Computed values

We ran r2SCAN on an O atom (bonded to 2 In and 1 Ga; to 3 In and 1 Zn without the defect; 2.13 Å from the defect) at an O vacancy (charge +2; the missing O was bonded to 3 In and 1 Ga; nearest metals In at 1.7 Å, Ga at 2.5 Å, In at 2.5 Å, In at 2.6 Å and Zn at 3.0 Å) in low-density amorphous structure of InGaZnO₄ at 5.53 grams per cubic centimetre (remark: such values missed their lab check; a learned potential made the glass; includes a lasting rearrangement of the glass) and found that its quadrupole coupling C_Q of ¹⁷O is 2.16 MHz and its field-gradient asymmetry η is 0.21. When an O atom (bonded to 2 In and 1 Ga; 3.12 Å from the defect) at an O vacancy (charge 0; the missing O was bonded to 3 In and 1 Ga; nearest metals Ga at 1.6 Å, In at 1.9 Å, In at 2.4 Å, In at 2.4 Å and Ga at 3.5 Å) in amorphous In-Ga-Zn oxide (In:Ga:Zn = 2:1:2) is calculated with r2SCAN (remark: such values missed their lab check; a learned potential made the glass), the quadrupole coupling C_Q of ¹⁷O is 5.85 MHz and the field-gradient asymmetry η is 0.14. We ran r2SCAN on an O atom (bonded to 4 In; 2.84 Å from the defect) at an O vacancy (charge 0; the missing O was bonded to 2 In and 2 Zn; nearest metals Zn at 1.6 Å, In at 1.9 Å, In at 2.2 Å, Zn at 2.4 Å and In at 3.5 Å) in amorphous In-Ga-Zn oxide (In:Ga:Zn = 2:1:1) (remark: such values missed their lab check; a learned potential made the glass) and found that its quadrupole coupling C_Q of ¹⁷O is 2.01 MHz and its field-gradient asymmetry η is 0.83. We ran HSE06 on r2SCAN geometries on an O atom (bonded to 2 In and 2 Zn; 2.25 Å from the defect) at an O vacancy holding two H (charge +2; as one H on metal and a hydroxyl; the missing O was bonded to 4 In; nearest metals In at 1.9 Å, In at 2.2 Å, In at 2.3 Å, In at 2.3 Å and Zn at 3.5 Å) in amorphous indium-zinc oxide (1:1 In:Zn) (remark: such values missed their lab check; a learned potential made the glass) and found that its quadrupole coupling C_Q of ¹⁷O is 4.59 MHz. When an O atom (bonded to 2 Ga and 2 Zn at 1.94 to 2.09 Å) in a-In–Ga–Zn–O with cation ratio In:Ga:Zn = 1:1:2 (defect-free, melt-quenched sample 6) is calculated with r2SCAN (remark: such values missed their lab check; a learned potential made the glass), the quadrupole coupling C_Q of ¹⁷O is -1.61 MHz and the field-gradient asymmetry η is 0.30. We ran LAK on r2SCAN geometries on an O atom (bonded to 2 In and 2 Zn; 3.73 Å from the defect) at interstitial H (charge +1; as a hydroxyl; nearest metals Zn at 2.3 Å, In at 2.4 Å, In at 2.5 Å, Zn at 2.6 Å and In at 3.0 Å) in a-In–Ga–Zn–O with cation ratio In:Ga:Zn = 5:1:6 (remark: such values missed their lab check; a learned potential made the glass) and found that its quadrupole coupling C_Q of ¹⁷O is 2.62 MHz. We ran HSE06 on r2SCAN geometries on an O atom (bonded to 1 In and 2 Ga; 2.48 Å from the defect) at interstitial H (charge -1; as H on metal; nearest metals Ga at 1.8 Å, In at 1.9 Å, In at 2.7 Å, Ga at 2.9 Å and Ga at 3.4 Å) in amorphous indium-gallium oxide (1:2 In:Ga) (remark: such values missed their lab check; a learned potential made the glass; usually not the lowest form at this charge) and found that its quadrupole coupling C_Q of ¹⁷O is 4.17 MHz. We ran HSE06 on r2SCAN geometries on an O atom (neighbours Ga at 1.87 Å (which has 4 O), Ga at 1.90 Å (5 O), Ga at 1.93 Å (4 O); 2.35 Å from the defect) at interstitial H (charge -1; as H on metal; nearest metals Ga at 1.7 Å, Ga at 1.8 Å, Ga at 2.3 Å, Ga at 2.8 Å and In at 3.3 Å) in amorphous indium-gallium oxide (1:5 In:Ga) (remark: such values missed their lab check; a learned potential made the glass; usually not the lowest form at this charge) and found that its quadrupole coupling C_Q of ¹⁷O is 5.50 MHz and its field-gradient asymmetry η is 0.49. When an O atom (bonded to 2 In and 1 Ga; 2.41 Å from the defect) at an O vacancy (charge +2; the missing O was bonded to 2 In and 1 Ga; nearest metals In at 2.0 Å, In at 2.4 Å, Ga at 2.6 Å, Ga at 3.0 Å and Ga at 3.4 Å) in a-In–Ga–Zn–O with cation ratio In:Ga:Zn = 3:2:1 is calculated with r2SCAN (remark: such values missed their lab check; a learned potential made the glass), the quadrupole coupling C_Q of ¹⁷O is 4.97 MHz and the field-gradient asymmetry η is 0.51. We ran LAK on r2SCAN geometries on an O atom (bonded to 4 In; 3.27 Å from the defect) at an O vacancy holding two H (charge 0; as two H on metals; the missing O was bonded to 3 In; nearest metals In at 1.9 Å, In at 2.1 Å, In at 2.1 Å, In at 3.7 Å and In at 3.7 Å) in amorphous indium-gallium oxide (3:1 In:Ga) (remark: such values missed their lab check; a learned potential made the glass) and found that its quadrupole coupling C_Q of ¹⁷O is -0.84 MHz. We ran r2SCAN on an O atom (bonded to 1 In and 3 Zn; 3.04 Å from the defect) at an O vacancy holding one H (charge +1; as H on metal; the missing O was bonded to 1 In, 1 Ga and 2 Zn; nearest metals Ga at 1.7 Å, In at 2.2 Å, Zn at 2.9 Å, Zn at 3.0 Å and Zn at 3.0 Å) in a-In–Ga–Zn–O with cation ratio In:Ga:Zn = 3:1:2 (remark: such values missed their lab check; a learned potential made the glass; includes a lasting rearrangement of the glass) and found that its quadrupole coupling C_Q of ¹⁷O is 4.40 MHz and its field-gradient asymmetry η is 0.23. We ran HSE06 on r2SCAN geometries on an O atom (bonded to 2 In and 1 Zn; 2.92 Å from the defect) at an O vacancy holding two H (charge +2; as one H on metal and a hydroxyl; the missing O was bonded to 3 In and 1 Zn; nearest metals In at 2.1 Å, In at 2.1 Å, In at 2.6 Å, Zn at 2.7 Å and In at 3.6 Å) in a-In–Ga–Zn–O with cation ratio In:Ga:Zn = 5:1:3 (remark: such values missed their lab check; a learned potential made the glass; includes a lasting rearrangement of the glass) and found that its quadrupole coupling C_Q of ¹⁷O is 3.51 MHz. When an O atom (bonded to 2 In and 1 Ga; 1.71 Å from the defect) at interstitial H (charge +1; as a hydroxyl; nearest metals In at 2.3 Å, Ga at 2.6 Å, In at 2.6 Å, In at 2.7 Å and Ga at 2.9 Å) in amorphous In-Ga-Zn oxide (In:Ga:Zn = 2:2:1) is calculated with LAK on r2SCAN geometries (remark: such values missed their lab check; a learned potential made the glass; the sign means little, as η is near 1), the quadrupole coupling C_Q of ¹⁷O is -4.41 MHz. When an O atom (bonded to 1 In and 3 Zn; 2.15 Å from the defect) at an O vacancy (charge +2; the missing O was bonded to 1 In and 3 Zn; nearest metals In at 2.1 Å, Zn at 2.3 Å, Zn at 2.7 Å, Zn at 3.1 Å and Zn at 3.2 Å) in amorphous indium-zinc oxide (1:3 In:Zn) is calculated with r2SCAN (remark: such values missed their lab check; a learned potential made the glass), the quadrupole coupling C_Q of ¹⁷O is 3.38 MHz and the field-gradient asymmetry η is 0.61. We ran LAK on r2SCAN geometries on an O atom (bonded to 3 In; to 4 In without the defect; 2.74 Å from the defect) at an O vacancy (charge +2; the missing O was bonded to 3 In and 1 Zn; nearest metals In at 2.5 Å, In at 2.5 Å, In at 2.6 Å, Zn at 2.7 Å and In at 3.3 Å) in a-In–Ga–Zn–O with cation ratio In:Ga:Zn = 10:1:1 (remark: such values missed their lab check; a learned potential made the glass) and found that its quadrupole coupling C_Q of ¹⁷O is 2.32 MHz. When an O atom (bonded to 2 In and 1 Ga; to 2 In, 1 Ga and 1 Zn without the defect; 3.23 Å from the defect) at an O vacancy holding one H (charge -1; as H on metal; the missing O was bonded to 2 In, 1 Ga and 1 Zn; nearest metals In at 1.5 Å, In at 1.8 Å, In at 2.6 Å, In at 2.8 Å and Ga at 3.4 Å) in a-In–Ga–Zn–O with cation ratio In:Ga:Zn = 2:3:1 is calculated with LAK on r2SCAN geometries (remark: such values missed their lab check; a learned potential made the glass; metals trap two of the electrons, and in HSE06 such forms are almost never as stable as charge +1), the quadrupole coupling C_Q of ¹⁷O is 3.94 MHz. We ran LAK on r2SCAN geometries on an O atom (bonded to 3 In; to 4 In without the defect; 3.09 Å from the defect) at an O vacancy holding two H (charge 0; as two H on metals; the missing O was bonded to 4 In; nearest metals In at 2.1 Å, In at 2.2 Å, In at 2.7 Å, In at 3.0 Å and In at 3.5 Å) in amorphous indium-zinc oxide (2:1 In:Zn) (remark: such values missed their lab check; a learned potential made the glass; the structure isn't a minimum in HSE06; the sign means little, as η is near 1) and found that its quadrupole coupling C_Q of ¹⁷O is 3.33 MHz. When an O atom (bonded to 1 In and 2 Ga; 2.95 Å from the defect) at interstitial H (charge -1; as H on metal; nearest metals In at 2.0 Å, In at 2.0 Å, In at 2.3 Å, Zn at 3.0 Å and Zn at 3.0 Å) in a-In–Ga–Zn–O with cation ratio In:Ga:Zn = 4:2:3 is calculated with LAK on r2SCAN geometries (remark: such values missed their lab check; a learned potential made the glass; usually not the lowest form at this charge; includes a lasting rearrangement of the glass), the quadrupole coupling C_Q of ¹⁷O is 4.80 MHz. We ran HSE06 on r2SCAN geometries on an O atom (neighbours Ga at 1.87 Å (which has 4 O), Ga at 1.89 Å (4 O), Zn at 1.90 Å (4 O); 2.84 Å from the defect) at an O vacancy holding one H (charge +1; as H on metal; the missing O was bonded to 3 Ga; nearest metals Ga at 1.7 Å, Ga at 2.0 Å, Ga at 2.7 Å, Zn at 3.2 Å and Zn at 3.2 Å) in amorphous gallium-zinc oxide (1:1 Ga:Zn) (remark: such values missed their lab check; a learned potential made the glass) and found that its quadrupole coupling C_Q of ¹⁷O is 5.92 MHz and its field-gradient asymmetry η is 0.24. We ran HSE06 on r2SCAN geometries on an O atom (bonded to 3 In; 1.54 Å from the defect) at an O vacancy holding two H (charge +2; as one H on metal and a hydroxyl; the missing O was bonded to 3 In and 1 Ga; nearest metals In at 2.1 Å, Ga at 2.1 Å, In at 2.4 Å, In at 2.6 Å and In at 3.3 Å) in amorphous In-Ga oxide (In:Ga = 2:1) (remark: such values missed their lab check; a learned potential made the glass) and found that its quadrupole coupling C_Q of ¹⁷O is -3.06 MHz. When an O atom (bonded to 1 Ga and 3 Zn; 3.21 Å from the defect) at an O vacancy holding one H (charge +1; as H on metal; the missing O was bonded to 1 In, 1 Ga and 1 Zn; nearest metals Zn at 1.7 Å, Ga at 2.0 Å, In at 2.6 Å, Ga at 3.1 Å and Ga at 3.2 Å) in a-In–Ga–Zn–O with cation ratio In:Ga:Zn = 1:3:2 is calculated with r2SCAN (remark: such values missed their lab check; a learned potential made the glass), the quadrupole coupling C_Q of ¹⁷O is -2.79 MHz and the field-gradient asymmetry η is 0.85. When an O atom (bonded to 3 Ga at 1.83 to 2.16 Å) in a-In–Ga–Zn–O with cation ratio In:Ga:Zn = 1:4:1 (defect-free, melt-quenched sample 1) is calculated with LAK on r2SCAN geometries (remark: such values missed their lab check; a learned potential made the glass), the quadrupole coupling C_Q of ¹⁷O is -4.29 MHz. We ran r2SCAN on an O atom (bonded to 3 Ga at 1.87 to 1.96 Å) in amorphous In-Ga-Zn oxide (In:Ga:Zn = 1:2:1) (defect-free, quenched sample 1) (remark: such values missed their lab check; a learned potential made the glass) and found that its quadrupole coupling C_Q of ¹⁷O is 4.32 MHz and its field-gradient asymmetry η is 0.24. When an O atom (neighbours In at 2.10 Å (which has 5 O), In at 2.20 Å (6 O), In at 2.24 Å (6 O), In at 2.25 Å (6 O); 2.66 Å from the defect) at interstitial H (charge -1; as H on metal; nearest metals Zn at 1.7 Å, In at 2.3 Å, In at 2.4 Å, In at 2.5 Å and In at 3.0 Å) in a-In–Ga–Zn–O with cation ratio In:Ga:Zn = 4:1:1 is calculated with r2SCAN (remark: such values missed their lab check; a learned potential made the glass; usually not the lowest form at this charge; includes a lasting rearrangement of the glass), the quadrupole coupling C_Q of ¹⁷O is -2.38 MHz and the field-gradient asymmetry η is 0.31. We ran HSE06 on r2SCAN geometries on an O atom (bonded to 3 Zn; 1.40 Å from the defect) at interstitial H (charge -1; as a hydroxyl; nearest metals Zn at 2.4 Å, Zn at 2.5 Å, In at 2.6 Å, In at 2.6 Å and In at 2.7 Å) in amorphous In-Ga-Zn oxide (In:Ga:Zn = 2:1:3) (remark: such values missed their lab check; a learned potential made the glass; metals trap two of the electrons, and in HSE06 such forms are almost never as stable as charge +1; includes a lasting rearrangement of the glass) and found that its quadrupole coupling C_Q of ¹⁷O is 3.29 MHz. When an O atom (bonded to 1 Ga and 3 Zn; 3.92 Å from the defect) at an O vacancy holding one H (charge +1; as H on metal; the missing O was bonded to 2 Ga and 1 Zn; nearest metals Ga at 1.7 Å, Zn at 2.9 Å, Ga at 3.0 Å, Zn at 3.4 Å and Zn at 3.4 Å) in amorphous gallium-zinc oxide (1:2 Ga:Zn) is calculated with HSE06 on r2SCAN geometries (remark: such values missed their lab check; a learned potential made the glass), the quadrupole coupling C_Q of ¹⁷O is -2.80 MHz. We ran HSE06 on r2SCAN geometries on an O atom (bonded to 1 In and 3 Zn; 3.12 Å from the defect) at an O vacancy holding one H (charge -1; as H on metal; the missing O was bonded to 1 Ga and 3 Zn; nearest metals Zn at 1.4 Å, Zn at 1.4 Å, Zn at 1.6 Å, Zn at 3.4 Å and Zn at 3.4 Å) in a-In–Ga–Zn–O with cation ratio In:Ga:Zn = 1:3:6 (remark: such values missed their lab check; a learned potential made the glass; metals trap two of the electrons, and in HSE06 such forms are almost never as stable as charge +1) and found that its quadrupole coupling C_Q of ¹⁷O is 2.37 MHz. When an O atom (bonded to 4 Ga; to 3 Ga without the defect; 2.97 Å from the defect) at interstitial H (charge -1; as a hydroxyl; nearest metals Ga at 2.6 Å, Ga at 2.6 Å, Ga at 2.8 Å, Ga at 2.9 Å and Ga at 3.1 Å) in amorphous Ga₂O₃ (a-Ga₂O₃) is calculated with HSE06 on r2SCAN geometries (remark: such values missed their lab check; a learned potential made the glass; metals trap two of the electrons, and in HSE06 such forms are almost never as stable as charge +1; includes a lasting rearrangement of the glass), the quadrupole coupling C_Q of ¹⁷O is 2.95 MHz. When an O atom (bonded to 4 Zn; 2.08 Å from the defect) at interstitial H (charge +1; as a hydroxyl; nearest metals Zn at 2.4 Å, Zn at 2.5 Å, Zn at 2.6 Å, Zn at 2.6 Å and Zn at 2.7 Å) in amorphous In-Zn oxide (In:Zn = 1:5) is calculated with r2SCAN (remark: such values missed their lab check; a learned potential made the glass; includes a lasting rearrangement of the glass), the quadrupole coupling C_Q of ¹⁷O is 2.58 MHz and the field-gradient asymmetry η is 0.23.